crystal  symmetry  system  functional  remark  result
titanium monosilicide (TiSi)  Cmcm  (010) face, 9.3 Å thick layer  r2SCAN  -  average nearest-neighbor distance ⟨dNN⟩ 2.531 Å; slab thickness between the outermost nuclei 6.908 Å; separation of the closest pair of atoms 2.514 Å
AlAs₃Ga₂  R3  V_As⁰ (site 3 of 4), cell size N_atoms = 48  OFR2  doubtful  M_tot per cell 0.248 μ_B; max. atomic spin moment ms 0.022 μ_B
GaAl3As4  Cm  Ge substituting for Ga (site 1 of 2), 1 in 4  PBEsol  -  ΔE_sub 1.31 eV
BMgO₃Rb  P2₁3  -  HSE06  -  calculated maximum bandgap in the neighbourhood of the Fermi energy 6.228 eV; calculated occupied-unoccupied gap 6.228 eV
L12 TiIr3  Pm-3m  (111) surface, 4.4 Å film  PET-MAD-S 1.6 (machine-learned potential)  -  γ_surf 2.73 J m-2
MoTa₇  P4/mmm  Re_Mo, site fraction 1/4  rev-vdW-DF2  -  electronic DOS in a window of about ±0.4 eV centered on the Fermi energy 1.174 states/eV per atom
Ga3S4  I41/amd  neutral S vacancy, 28-atom cell  BEEF-vdW  -  electronic DOS in a window of about ±0.4 eV centered on the Fermi energy 0.218 states/eV per atom
Pt2Si  P31m  Sn substituting for Pt (11-fold site), 1 in 18  PBEsol  doubtful: the cell's symmetry or starting geometry may have kept it from a lower structure  average nearest-neighbor distance at the 11-coordinate dopant site 2.907 Å
Cu₂Ge  P4/nmm  (100) face, 9.2 Å thick layer  HSE06  -  work function φ 4.61 eV
H₆K₂Mn  Fm3̄m  -  DD-RSH-CAM  -  calculated maximum bandgap in the neighbourhood of the Fermi energy 5.415 eV; calculated occupied-unoccupied gap 5.415 eV; max. atomic spin moment ms 3.058 μ_B
CuGaO₆Si₂  R3  -  r2SCAN  -  electron effective mass 0.37 m₀
RhY₄  I4̄2d  Co_Rh, site fraction 1/6  r2SCAN  doubtful  ΔE_sub 1.78 eV
SrZn2Al6  P4/mmm  La substituting for Sr, 1 in 4  r²SCAN+SOC  doubtful  electronic DOS in a window of about ±0.4 eV centered on the Fermi energy 0.391 states/eV per atom
AgAuPdSn  F4̄3m  (110) face, 4.6 Å thick layer  HISS  doubtful  electronic DOS in a window of about ±0.2 eV centered on the Fermi energy 0.344 states/eV per atom
Al₄As₃GaP₂  Imm2  -  PET-OMat-S (machine-learned potential)  -  ΘD (elastic) 409.9 K
CaLaZn  I4mm  (110) surface, 12.7 Å film  SG4  -  work function φ 2.83 eV
Ag₂AlSe₄Sr  I222  (001) face, 11.7 Å thick layer  PBEsol  -  γ_surf 0.37 J m-2
Al₄B₃GaP₈  Cm  -  r2SCAN  -  formation energy -0.37 eV atom⁻¹
CrMgO₃  R3̄  -  HSEsol  doubtful  calculated E_gap 0.23 eV
Ag₃LiO₆Ru₂  C2/m  -  PBEsol  -  electronic DOS in a window of about ±0.4 eV centered on the Fermi energy 0.442 states/eV per atom; spin polarization near EF -35.10 %; max. atomic spin moment ms 1.219 μ_B
AuAgSn2  P21/m  -  PET-OMat-S (machine-learned potential)  -  G_VRH 14.52 GPa; VRH Young's modulus 40.55 GPa; VRH Poisson's ratio 0.397; longitudinal wave speed cL in a polycrystal 2.923 km/s; shear sound speed (polycrystalline) 1.210 km/s; ΘD (elastic) 143.9 K
LuNbO₆Sr₂  P2₁/c  (010) face, 11.6 Å thick layer  vdW-DF-cx  -  valence band maximum below the vacuum level 5.32 eV
FeNi₃  P4/nmm  -  HSE06  doubtful: it includes the strain energy of another functional's geometry  formation energy -0.04 eV atom⁻¹
CuMg₅  P6̄2m  (101̄0) face, 9.2 Å thick layer  PBEsol  -  work function φ 3.51 eV